Calculated properties

the reaction 2 Ni(PF3)4(g) + 4 SiHCl3(g) → Ni2Si(s) + 3 SiCl4(g) + 8 PF3(g) + 2 H2(g) by ωB97M(2) with measured sublimation enthalpies and rev-vdW-DF2's formation energy of the solid (remark: the same calculation in ωB97M-V missed its lab check) → ΔH_rxn(298 K) 5.81 eV
ScF3(100) at its sixfold site, reaction Sc(PMe3)* + PMe3(g) → Sc(PMe3)2* at a top Sc atom (originally bonded to 6 F), 1.62 nm² cell by HSE06-D3(BJ)//r²SCAN+rVV10 (remark: not checked against measurements; a state may be metastable) → reaction energy for uptake of the ligand 0.27 eV
fcc Cu with H at its Σ7 (111) twist grain boundary, interstitial segregant, 0.86 atoms/nm² of boundary by DFT-r2SCAN (remark: the solute changed the boundary's structure) → minimum H-Cu distance 1.87 Å, Bader charge of the H solute -0.28 e, change in grain boundary normal expansion with respect to the clean boundary 0.01 Å
reaction Ir(EtCp)(chd)* → Ir(cyclo[C(CHCH3)CHCHCHCH])(chd)* + H* on Ir(111) precovered with 3.7 NH per nm², 1.61 nm² cell, chd: 1,3-cyclohexadiene by harmonic transition-state theory on optB88-vdW//rev-vdW-DF2 (remark: the same calculation in rev-vdW-DF2 missed its lab check on clean surfaces' barriers; the layer has a lower arrangement that the search missed; the search may have missed a lower arrangement of the layer; any barrier to entering the layer is left out; may be too fast, as any rise to the separated fragments isn't counted) → decadic logarithm of the reactive sticking coefficient at 300 °C in the absence of blocking by the layer -5.9